Calculated properties

## Cd4SSe2Te [Pma2, #28], In-on-Cd substitution (next to 1 S, 1 Se and 2 Te), 1/16 substitution
PET-OMAD-S (machine-learned potential) results
energy of substitution: 0.29 eV

## CsHSe [R3m], Sb substituting for Se, 1 in 16
HSE06 results
energy of substitution: 2.53 eV

## Ag2CdSiS4 [Pmn21, #31], Sb-on-Cd substitution, 1/4 substitution
PET-OMat-S (machine-learned potential) results
energy of substitution: 1.94 eV

## CsCl-type RuSi [Pm-3m, #221], In-on-Si substitution, 1/16 substitution
r²SCAN+SOC results
energy of substitution: 1.81 eV